Simulation summary

Q: What does optB88-vdW give for W₄Se₅Te₃ [Cm] (remark: doubtful: the k-points may have missed a band edge, or a crossing of bands)?
A: The calculated VBM–CBM gap is 0.8 eV.

Q: What does revPBE give for cubic perovskite BaZrO₃ (+2.4% axial strain along [111] at fixed cross-section)?
A: The calculated VBM–CBM gap is 2.9 eV.
Measurements on unstrained BaZrO3 (cubic perovskite, Pm-3m) find a band gap of 5.3 eV.

Q: What does GW (G0W0@LDA) give for cubic SrTiO3 [Pm-3m]?
A: The calculated VBM–CBM gap is 3.4 eV.
In the lab, it shows a band gap of 3.2 eV (cubic perovskite).

Q: What does PBEsol give for Hf₃ZrO₈ [P1] (strained +4.5% in shear between [010] and [001])?
A: The calculated VBM–CBM gap is 3.8 eV.

Task: estimate the GW (G0W0@PBE) result for GaAl₂As₃ [P3m1] (uniaxial strain ε = +1.6% along [1-100]).
Answer: calculated VBM–CBM gap 1.8 eV

Q: What does WC give for FeAg [P4/mmm]?
A: The calculated VBM–CBM gap is 0.0 eV.

Task: estimate the PBE result for TiMo₃N₄ [P-3m1] (biaxially strained by +2% in the (0001) plane).
Answer: calculated VBM–CBM gap 0.0 eV

Task: estimate the WC result for Cr₄MnFeB₄ [P4/m] (uniaxial strain ε = +1.5% along [001]).
Answer: calculated VBM–CBM gap 0.0 eV